DFT results

With r²SCAN, we obtain for Y on Hf's site next to interstitial H in monoclinic HfO2 [P21/c] (charge 0) (remark: such values missed their lab check) an initial-state O 1s core-level binding energy shift relative to the pristine crystal for an atom 3.1 Å from the defect center of -0.01 eV, an initial-state O 1s core-level binding energy shift relative to the pristine crystal for an atom 3.2 Å from the defect center of 0.14 eV, an initial-state O 1s core-level binding energy shift relative to the pristine crystal for an atom 3.3 Å from the defect center of -0.21 eV, an initial-state O 1s core-level binding energy shift relative to the pristine crystal for an atom 3.5 Å from the defect center of -0.11 eV, an initial-state O 1s core-level binding energy shift relative to the pristine crystal for an atom 3.6 Å from the defect center of -0.02 eV and an initial-state O 1s core-level binding energy shift relative to the pristine crystal for an atom 4.6 Å from the defect center of 0.17 eV.
With r²SCAN, we obtain for O-site C (C_O) in hafnium zirconium oxide HfZrO₄ [Pc] (ferroelectric orthorhombic phase with alternating (001) planes of Hf and Zr, q = -2, at the O site neighboring 2 Hf at 2.12–2.24 Å and 2 Zr at 2.15–2.26 Å) (remark: such values missed their lab check) an average initial-state O 1s core-level shift (CLS, binding-energy scale) from pristine bulk for 2 atoms in the shell 2.6 Å from the defect center, lower in value of the shell's 2 environments of -0.41 eV, an initial-state O 1s core-level binding energy shift relative to the pristine crystal for an atom 2.6 Å from the defect center (higher value of 2 inequivalent site types at that distance) of -0.34 eV, an initial-state O 1s core-level binding energy shift relative to the pristine crystal for an atom 2.7 Å from the defect center of -0.39 eV, an initial-state O 1s core-level binding energy shift relative to the pristine crystal for an atom 2.8 Å from the defect center of -0.34 eV, an O 1s binding-energy shift from the defect-free crystal in the initial-state approximation (average of 2 atoms 2.9 Å from the defect center) of -0.40 eV and an initial-state O 1s core-level binding energy shift relative to the pristine crystal for an atom 3.3 Å from the defect center of -0.34 eV.
Calculations on Si-site As (As_Si) in α-quartz O₂Si [P3₂21] (q = -1) with r²SCAN (remark: such values missed their lab check) yield an O 1s binding energy shift from the defect-free crystal in the initial-state approximation, for one atom 3.6 Å from the defect centre (lower value of 2 site types at this distance) of -0.93 eV, an initial-state O 1s core-level binding energy shift relative to the pristine crystal for an atom 3.6 Å from the defect center (higher value of 2 inequivalent site types at that distance) of -0.84 eV, an average initial-state O 1s core-level shift (CLS, binding-energy scale) from pristine bulk for 2 atoms in the shell 3.8 Å from the defect center, lower in value of the shell's 2 environments of -1.02 eV and an initial-state O 1s core-level binding energy shift relative to the pristine crystal for an atom 3.8 Å from the defect center (higher value of 2 inequivalent site types at that distance) of -0.55 eV.
Calculations on interstitial Ga (Gaᵢ) in indium gallium zinc oxide InGaZnO₄ [P2/m] (ordered rows of gallium and zinc, defect charge +3) with r²SCAN (remark: such values missed their lab check; metastable, as the same atoms form a lower defect) yield an initial-state O 1s core-level binding energy shift relative to the pristine crystal for an atom 3.0 Å from the defect center (higher value of 2 inequivalent site types at that distance) of 1.62 eV, an initial-state O 1s core-level binding energy shift relative to the pristine crystal for an atom 3.2 Å from the defect center of 0.82 eV and an initial-state O 1s core-level binding energy shift relative to the pristine crystal for an atom 3.3 Å from the defect center of 1.42 eV.
Calculations on Zr-site Hg (Hg_Zr) in monoclinic O₂Zr (q = -2) with r²SCAN (remark: such values missed their lab check) yield an O 1s binding energy shift from the defect-free crystal in the initial-state approximation, for one atom 2.2 Å from the defect centre (lower value of 2 site types at this distance) of -0.60 eV, an initial-state O 1s core-level binding energy shift relative to the pristine crystal for an atom 2.2 Å from the defect center (higher value of 2 inequivalent site types at that distance) of -0.52 eV, an initial-state O 1s core-level binding energy shift relative to the pristine crystal for an atom 2.3 Å from the defect center of -0.45 eV, an O 1s binding energy shift from the defect-free crystal in the initial-state approximation, for one atom 2.4 Å from the defect centre (lower value of 2 site types at this distance) of -0.68 eV, an initial-state O 1s core-level binding energy shift relative to the pristine crystal for an atom 2.4 Å from the defect center (higher value of 2 inequivalent site types at that distance) of -0.50 eV and an O 1s binding-energy shift from the defect-free crystal in the initial-state approximation (average of 2 atoms 2.5 Å from the defect center) of -0.71 eV.
Calculations on O-site F complexed with a H interstitial defect (F_O–Hᵢ) in alpha-Al₂O₃ [R3̄c] (q = 0) with r²SCAN (remark: such values missed their lab check) yield an O 1s binding-energy shift from the defect-free crystal in the initial-state approximation (average of 3 atoms 2.9 Å from the defect center) of -0.13 eV and an initial-state O 1s core-level binding energy shift relative to the pristine crystal for an atom 3.0 Å from the defect center of -0.12 eV.
With r²SCAN, we obtain for S on O's site in MgO [Fm-3m] (charge 0) (remark: such values missed their lab check) an O 1s binding-energy shift from the defect-free crystal in the initial-state approximation (average of 10 atoms 3.0 Å from the defect center) of -0.06 eV, an initial-state O 1s core-level binding energy shift relative to the pristine crystal for an atom 4.2 Å from the defect center of 0.13 eV and an O 1s binding-energy shift from the defect-free crystal in the initial-state approximation (average of 5 atoms 4.3 Å from the defect center) of 0.13 eV.
Calculations on O-site P (P_O) in beta-Ga₂O₃ [C2/m] (defect charge +1, O site with CN = 3, host d(O–Ga) = 1.84–1.94 Å) with r²SCAN (remark: such values missed their lab check) yield an initial-state O 1s core-level binding energy shift relative to the pristine crystal for an atom 3.4 Å from the defect center of 0.61 eV, an initial-state O 1s core-level binding energy shift relative to the pristine crystal for an atom 3.9 Å from the defect center of 0.56 eV and an initial-state O 1s core-level binding energy shift relative to the pristine crystal for an atom 4.6 Å from the defect center of 0.52 eV.